Simulation summary

Within r²SCAN, Hf4Ga2GeC in #164 is found to have an enthalpy of formation of -0.56 eV/atom.